Computed values

formula	symmetry	system	method	remark	result
FePtNi2	I-4m2	(100) slab, 5.4 Å thick	PBEsol	-	work function 4.98 eV
wurtzite BeO	P6_3mc	-	TASK	-	median energy of the optical transitions 17.29 eV
Hf7Nb12Mo2W7C21	P1	mid pair	HSE06	-	density of states within about 0.4 eV of the Fermi level 0.207 states/eV per atom
AgTeI	C2/m	(010) slab, 6.3 Å thick	SOGGA	doubtful: it includes the strain energy of another functional's geometry	surface energy 0.38 J/m2
HgInTeI	P3m1	-	HSE06+D3(BJ)	-	bulk modulus 25 GPa
La3Pd	-	(100)-oriented film, thickness ≈ 7 Å, Y substituted for the outermost La	LDA	-	work function 3.23 eV
Ba2AgCu	Pmc21	-	BEEF-vdW	-	density of states within about 0.4 eV of the Fermi level 0.712 states/eV per atom
Sr4Zn	I4/m	(101) slab, 14.9 Å thick	r2SCAN	-	mean distance to the nearest neighbour 3.274 Å; distance between the film's outermost nuclei 14.58 Å; shortest distance between two atoms 3.182 Å
Y4NbN5	I4	(110) slab, 10.6 Å thick	HSE06	doubtful: it includes the strain energy of another functional's geometry	surface energy 1.76 J/m2
Ta3InB2	P63/mmc	Mo substituting for Ta (3-fold site), 1 in 18	r2SCAN	-	lattice constant a 3.260 Å; lattice constant c 19.44 Å; mean distance from the doped site to its 3 nearest neighbours 2.155 Å; change in volume per atom -0.615 %
Ti3Ir2NiSi3	P-62m	-	PBEsol	-	elastic constant C33 287.9 GPa; elastic constant C44 92.54 GPa; highest zone-centre vibration of the computed cell 387.8 cm⁻¹; Poisson's ratio (Hill average) 0.336; longitudinal speed of sound in a polycrystal 5.905 km/s; transverse speed of sound in a polycrystal 2.934 km/s
Zr6AuSn2	P31m	neutral Sn interstitial, 27-atom cell	rev-vdW-DF2	-	density of states within about 0.4 eV of the Fermi level 0.807 states/eV per atom